Simulation summary

- reaction MoH2Cp2* → MoHCp2* + H* on Mo(110) precovered with 1.1 (Cp) per nm², cell cross-section 1.75 nm^2: rev-vdW-DF2 (remark: this method missed its lab check on clean surfaces' barriers) energy of the transition state less that on the clean surface, both relative to the gas 0.31 eV
- theta-aluminum oxide, V_Al center, Al site in a shell of 4 O, mean radius 1.77 Å, charge states +1 and 0 with net moments of 2 μB and 3 μB respectively: HISS (remark: the spin is unsure; this method missed its lab check) transition level above valence band (+1/0) 1.50 eV, transition level below conduction band (+1/0) 6.34 eV
- reaction HCOOH* → HCOO* + H* on Ru(10-15) precovered with 0.6 p-cymene per nm², 1.69 nm² cell, cymene: p-cymene: RPBE//rev-vdW-DF2 (remark: the search may have missed a lower arrangement of the layer; the clean surface's value is doubtful; the clean surface's cell may differ in width) energy of the transition state less that on the clean surface, both relative to the gas 0.36 eV
- clean Pd(111), reaction AlMe3 → AlMe2* + Me* (dissociative adsorption), periodic surface cell, 1.05 nm²: RPBE//r²SCAN+rVV10 (remark: r2SCAN+rVV10 missed its lab check on barriers; its electronic state is in doubt) activation barrier (from the adsorbed state) 0.02 eV, transition-state energy (relative to the separated reactants) -0.52 eV, reverse barrier 0.30 eV
- wurtzite aluminum nitride [P6_3mc, hexagonal], Sc_Al–Zr_Al, charge -1, spin 1, about Cs symmetry, nucleus: Al with 4 N at 1.80 to 1.91 Å, 3.2 Å from the atom with the most spin, mean of 2 alike: DD-PBE0 on HSE06 geometries (remark: the isotropic part lacks core polarization) isotropic ²⁷Al hyperfine coupling a 11.4 MHz, axial ²⁷Al hyperfine coupling b (A∥ = a + 2b) 0.71 MHz
- beryllium [P6_3/mmc, hexagonal], shear plane (0001), shear direction [1-100], remaining stresses zero: r2SCAN meta-GGA (remark: this method missed its lab check) ideal shear strength (first peak of the true stress) 17.4 GPa, ratio of the ideal strength to the shear modulus 0.099
- (101) surface of α-cristobalite SiO2 with 4.9 Q³ silanols/nm², band of the antisymmetric Hf-O stretch of O bonded to C and Hf (one mode per cell) at the reacting site after the step O-H* + Hf(OEt)4 → O-Hf(OEt)3* + EtOH, supercell cross-section 1.6 nm²: rev-vdW-DF2 (remark: not checked against measurements; the product may have lower forms) infrared intensity (per cell, field normal to the surface) 0.2 km/mol
- the reaction Ir(CH2CHCHCH2)(Cp)* → Ir(CH2CHCHCH2)* + (Cp)* on Ir(211) precovered with 7.7 NH per nm², 1.82 nm² cell: RPBE//rev-vdW-DF2 (remark: any barrier to entering the layer is left out) energy of the transition state relative to the gas-phase reactant 2.80 eV
- 4H-silicon carbide, Ca_C center, 4H, h-site C, charge +3, 1 unpaired electron, Ca off-site, no free-carrier scattering, direction-averaged: r²SCAN + T-matrix and Boltzmann transport (remark: this method missed its lab check on dopants that give free carriers; the defect's scattering is probably a little low; leaves out scattering by the defect's spin or reorientation; may not be converged in the phonon mesh; rough, as its electronic state depends on the k-points) threshold defect concentration (lowering the lattice thermal conductivity at 300 K by 10%) 2.1e+18 cm⁻³, threshold defect concentration (lowering the lattice thermal conductivity at 300 K by 50%) 3.2e+19 cm⁻³
- bare monoclinic ZrO2(001), etch step *ZrF3 + HF(g) → *ZrF3-F + H (on 1 F) (HF splitting its H-F bond; once the site has reacted with 3 HF), 1.07 nm² cell: r²SCAN+rVV10 (remark: the surface is metastable, as it has a lower form; charges from the smooth valence density) Bader charge of the reacting O atom at the transition state -1.29 e, Bader charge of the reacting Zr atom at the transition state 2.76 e, Bader charge of the reacting F atom at the transition state -0.80 e, Bader charge of the reacting H atom at the transition state 0.77 e
- reaction Rh(CH2CHCHCH2)(Cp)* → Rh(Cp)* + CH2CHCHCH2* on Rh(100): rev-vdW-DF2 (remark: it probably has a faster way to split) Rh-C distance in the transition state (breaking bond) 3.08 Å, magnitude of the transition state's imaginary frequency (rigid slab) 92 cm-1, net Bader charge on the adsorbate in the transition state -0.38 e, zero-point correction to the forward barrier -0.01 eV
- adsorbed SiH2I2 on Si-terminated CoSi2(111) carrying 9.0 pre-adsorbed Cl per nm², cell cross-section 1.12 nm^2: r²SCAN+rVV10//rev-vdW-DF2 (remark: the same calculation in rev-vdW-DF2 missed its lab check on clean surfaces; the surface itself rearranges; may include a further rebuilding of the surface) adsorption energy (negative if bound) -0.40 eV, change in adsorption energy from the clean surface (positive if weaker) 0.13 eV
- reaction NiCp(NO)* → Ni(cyclo[CCHCHCHCH])(NO)* + H* on Ni-terminated δ-Ni2Si(100) (axes b < a < c) precovered with 3.8 Cl per nm², cell cross-section 1.05 nm^2: harmonic transition-state theory on RPBE//rev-vdW-DF2 (remark: the layer rearranges into a higher form than its reference, and a lower one may exist; no saddle was found on the path; may be too fast, as any rise to the separated fragments isn't counted) log10 of the reaction probability per collision from the gas (300 °C, if the layer doesn't block it) -13.0
- the aqueous cleavage of the Ga-N bond of GaCl2(H2O)-NHGa(OH)2(H2O) (a cluster model of GaN) by F⁻, 3 further explicit waters, etchant at 1 mol/L, a path on which the metal first binds the new group: r²SCAN-D4/SMD//B3LYP-D4 (remark: this method missed its lab check; includes the metal's uptake of water; the metal may hold too few waters; forms with a further bridge, which can be much lower, were left out) Gibbs energy of the reactant complex relative to the separated reactants (25 °C) -7.5 kJ/mol, Gibbs energy of the first transition state relative to the separated reactants (Ga-F forms and 2 H transfers, 25 °C) 6.2 kJ/mol, Gibbs energy of the intermediate relative to the separated reactants (with the bond whole and a new group other than water on the metal, 25 °C) -14.5 kJ/mol, Gibbs energy of the second transition state relative to the separated reactants (Ga-N breaks, 25 °C) 37.2 kJ/mol, Gibbs energy of the product complex relative to the separated reactants (25 °C) -40.0 kJ/mol
- amorphous Ga-Zn oxide (Ga:Zn = 2:1), O atom (bonded to 1 Ga and 3 Zn at 1.83 to 2.04 Å), defect-free, quenched sample 6: r²SCAN with semicore states (remark: such values missed their lab check; a learned potential made the glass) quadrupole coupling C_Q of ¹⁷O -2.58 MHz
- Zr_Ti-doped cubic SrTiO3 (Pm-3m) at 6.25% Ti-site occupancy (1.0×10^21 cm^-3), periodic neutral impurities, r2SCAN lattice of the undoped host, spin-orbit coupling neglected: r2SCAN meta-GGA (remark: not checked against measurements; forms that distort the whole host were lower) band velocity relative to the undoped band's (corrected for the array's band folding, conduction band, at the level that one electron per dopant would reach) 1, spectral weight kept by the unfolded band (conduction band, at the level that one electron per dopant would reach) 81 %, share of the band on Zr (conduction band, at the level that one electron per dopant would reach) 1.5 %, share of the band on the replaced atom before doping (conduction band, at the level that one electron per dopant would reach) 6.1 %
- bare Pt(111), adsorbed product of the step NH2* → NH* + H* (earlier: NH2 is adsorbed alone), coverage 0.94 per nm²: r²SCAN on r²SCAN+rVV10 geometries (remark: the program warned about the relaxation's electronic state; the product may have lower forms) work function with the adsorbate 5.34 eV
- non-crystalline Ga-Zn oxide of metal composition Ga:Zn = 1:1, O vacancy holding one H (charge 0; as H on metal; the missing O was bonded to 3 Ga; nearest metals Ga at 1.9 Å, Ga at 2.0 Å, Ga at 2.4 Å, Zn at 2.9 Å and Zn at 3.4 Å): r2SCAN meta-GGA (remark: not checked against measurements; a learned potential made the glass; it may ionize in a larger cell; this form is never the stable one in HSE06) standard deviation of the whole ESR pattern from In, Ga and H hyperfine splittings 137.1 mT, standard deviation of the whole ESR pattern from In, Ga and H hyperfine splittings (without the nucleus that adds most) 53.6 mT, participation ratio of the spin (as a share of a cell of about 160 atoms) 0.036
- anatase TiO2 co-doped with 1 Zn and 2 Ta on Ti sites per 16 formula units, most stable configuration found, cell and ions fully relaxed, P-4m2 symmetry, ideal anatase axes (a ≤ b): PBEsol on r²SCAN+rVV10 geometries (remark: not checked against measurements) mean Born effective charge of Ti along a 6.54 e, mean Born effective charge of Ti along b 6.54 e, mean Born effective charge of Ti along c 5.49 e, mean Born effective charge of Zn along a 2.65 e, mean Born effective charge of Zn along b 2.65 e, mean Born effective charge of Zn along c 2.86 e
- bare Cu(110), ordered monolayer of the carboxylic acid C9H18O2 (R-COOH → RCOO* + ½ H2, R = octyl), 5.58 molecules per nm², 1 per cell: rev-vdW-DF2 (remark: this kind of calculation missed its lab check; such tilts were far too large) tilt of the tails from the surface normal 24 degrees
- bare tetragonal SrTiO3(001), SrO-ended, ordered monolayer of the phosphonic acid C10H6F17O3P (R-PO(OH)2 → RPO3H* + H*, R = 1H,1H,2H,2H-perfluorodecyl, H* on a surface anion): BEEF-vdW on rev-vdW-DF2 geometries (remark: not checked against measurements; a small difference, which magnifies errors; at one density or more, protons moved, so the layer isn't quite the equation's product; at one density or more, includes a rearrangement of the surface) reaction energy per added molecule (on going from 1.65 to 2.20 per nm², negative if favourable) -4.4 eV, reaction energy per added molecule (on going from 2.20 to 3.30 per nm², negative if favourable) -3.5 eV
- the aqueous cleavage of the Ge-O bond of Ge(OH)3-OGe(OH)3 (a cluster model of GeO2) by F⁻, 4 further explicit waters, etchant at 1 mol/L, associative path: r²SCAN-D4/SMD//B3LYP-D4 (remark: this method missed its lab check) Gibbs energy of the product complex relative to the separated reactants (25 °C) -14.7 kJ/mol
- the aqueous equilibrium [Au(C3H4N2)(H2O)3]³⁺ + C3H4N2 ⇌ [Au(C3H4N2)2(H2O)2]³⁺ + H2O, ligand, in any protonation state: imidazole: PBE0-D3(BJ)/SMD//B3LYP-D4 with 12 explicit outer waters (remark: the same calculation in ωB97M-V/SMD missed its lab check; the method's mean absolute error on like measurements is 3.3 log units) log10 of the binding constant at 25 °C 10.4
- interstitial O near the interface of amorphous HfO2 on amorphous InGaZnO4, 0.8 Å into the amorphous HfO2 from interface 2, bonded to 1 Hf + 1 In + 1 O at charge 0, bonded to 3 Hf + 1 In at charge -2: r2SCAN meta-GGA (remark: one site in one model; a metastable level in HSE06; not converged with the cell's size; the same calculation in HSE06 missed its lab check) transition level above valence band of amorphous InGaZnO4 (-1/-2) 1.23 eV
- SiO2/Si(111) interface, O atom (bonded to 2 Si at 1.62 to 1.66 Å with an angle of 136°; 3.6 Å from the defect's centre; 0.5 Å into the amorphous SiO2 from the interface) at a Si dangling bond (backed by three Si, a centre of the Pb family) (charge 0; spin moment 1 μB; 1.1 Å into the Si from the interface) in a stack: PBEsol ΔSCF on HSE06 geometries (remark: atoms' shifts narrowly missed their lab check; one small model of the interface; the mean of any spin-split line) core-level O 1s binding-energy shift (relative to the mean line inside the amorphous SiO2 without the defect) -1.11 eV
- niobium trialuminide [I4/mmm, tetragonal], D0_22 structure, under negative hydrostatic pressure: r2SCAN meta-GGA distance between the Nb-Al neighbours that the load stretches most (at 0% mean linear strain) 2.875 Å, distance between the Nb-Al neighbours that the load stretches most (at 0.8% mean linear strain) 2.898 Å, distance between the Nb-Al neighbours that the load stretches most (at 2% mean linear strain) 2.933 Å, distance between the Nb-Al neighbours that the load stretches most (at 4% mean linear strain) 2.992 Å, distance between the Nb-Al neighbours that the load stretches most (at 6% mean linear strain) 3.052 Å, distance between the Nb-Al neighbours that the load stretches most (at 8% mean linear strain) 3.111 Å
- hydroxylated wurtzite-structure ZnO(10-10) slab with 3.0 on-top OH, 3.0 bridging OH and 3.0 H2O per nm², reaction O-H* + SiH(NMe2)3 → O-SiH(NMe2)2* + HNMe2 (first ligand exchange), periodic surface cell, 1.34 nm²: transition-state theory on HSE06-D3(BJ)//r²SCAN+rVV10 (remark: r2SCAN+rVV10 missed its lab check on barriers; a higher saddle may lie on the way; a lower path may exist) log10 of the rate constant of crossing the barrier in s⁻¹ (from the adsorbed state, 100 °C) 6.0, log10 of the rate constant of crossing the barrier in s⁻¹ (from the adsorbed state, 200 °C) 7.4, log10 of the rate constant of crossing the barrier in s⁻¹ (from the adsorbed state, 300 °C) 8.3, log10 of the rate constant of crossing the barrier in s⁻¹ (from the adsorbed state, 400 °C) 9.0
- hafnium silicate [I4_1/amd, tetragonal], Co_Hf center, charge 0, spin 5/2, about Cs symmetry, nucleus: Hf with 8 O at 2.08 to 2.28 Å, 3.84 Å from the atom with the most spin: HSE06 hybrid DFT net spin on the atom (in its Voronoi cell) -0.010 electrons, net p spin on the atom (in its PAW sphere) -0.001 electrons, net d spin on the atom (in its PAW sphere) -0.010 electrons
- monoclinic HfO2 [P21/c], Si on Hf's site next to W on Hf's site, net spin 2 μB at charge -2 and 1 μB at charge -3, in a metastable form at charge -2: r2SCAN meta-GGA (remark: the pair isn't bound at some charges; one charge would lose its carrier to a band) mass-weighted displacement ΔQ between the charge states (-2/-3) 1.92 amu^½ Å, largest displacement of an atom between the charge states (-2/-3) 0.17 Å
- bare rutile SnO2(110), ordered monolayer of the phosphonic acid C8H19O3P (R-PO(OH)2 → RPO3H* + H*, R = octyl, H* on a surface anion), 4.66 molecules per nm², 2 per cell: rev-vdW-DF2 (remark: not checked against measurements; sensitive to the slab's thickness; not every molecule is bonded to the surface; a proton has passed between the heads, so the equation gives their average form) reaction energy per molecule (from the uncoated surface and the gas, negative if favourable) -3.13 eV, reaction energy per area (from the uncoated surface and the gas, negative if favourable) -14.6 eV/nm²
- amorphous InGaZnO4 cooled from the melt at 3 K/ps, O atom (neighbours Ga at 1.84 Å (which has 4 O), Ga at 1.86 Å (4 O), In at 2.16 Å (5 O)), sample 6, generated by quenching, no defect introduced, smeared by 1 eV, energy axis anchored to the peak position measured for ZnO: r²SCAN with half a core hole (remark: not checked against measurements; a learned potential made the glass) peak cross-section of the O K-edge absorption (1st of 2 peaks) 1.11 Mb, peak cross-section of the O K-edge absorption (2nd of 2 peaks) 1.03 Mb
- bare GaN(10-10), Cl atom (bonded to Al) of intact adsorbed AlCl3, coverage 1.01 per nm²: HSE06 ΔSCF on r²SCAN+rVV10 geometries (remark: not checked against measurements; at best metastable, as a reacted form is lower) core-level Cl 2p3/2 binding-energy shift (relative to Cl bonded to Al in gaseous AlCl3) -2.39 eV